Crystal & Case & Theory & Remark & Transition level below conduction band (0/-2) [eV] \\
\hline
interstitial O in amorphous InGaZnO4 (cooled at 3 K/ps) & at a site where it rests at charge 0 as a peroxide ion, with O bonded to Ga at 2.04 Å, Zn at 2.13 Å, In at 2.27 Å, and O bonded to In at 2.16 Å, In at 2.20 Å & HSE06 (relaxed in HSE06) & a learned potential made the glass; not checked against measurements, and a related check on crystals missed; the RPA puts such levels lower in energy; one site in one model; includes a lasting rearrangement of the glass & 0.77 \\